{"formula": "O vacancy occupied by a single H atom in amorphous In-Ga-Zn-O (In:Ga:Zn = 1:3:2)", "case": "site-averaged, Fermi level at the conduction band minimum (n-type limit), ½O2 and ½H2 references", "xc": "HSE06 (relaxed in HSE06)", "remark": "a learned potential made the glass; not checked against measurements", "ΔE_f (charge +1) [eV]": 3.82}
{"formula": "cyclo[CCCH(O)CHCHCH]* on Ir(211)", "xc": "r2SCAN+rVV10//rev-vdW-DF2", "remark": "the same calculation in rev-vdW-DF2 missed its lab check", "E_form (ref. H2O(g), CH4(g), H2(g)) [eV]": 6.56}